formula & symmetry & case & functional & remark & surface energy [J/m2] \\
\hline
Sc₂Pt₃Si₂ & #55 & (010) slab, 4.3 Å thick & SevenNet-0 (machine-learned potential) & - & 1.29 \\
TlSe-type thallium indium selenide & - & (101) slab, 10.4 Å thick & DFT-PBEsol & - & 0.47 \\
HfZrTi₂N₂ & #65 & (100) slab, 10.4 Å thick & DFT-r2SCAN & doubtful: it includes the strain energy of another functional's geometry & 2.15 \\
LaPd2Sb2 & P4/nmm & (100) surface, 9.4 Å film & PET-OMAD-S (machine-learned potential) & - & 0.73 \\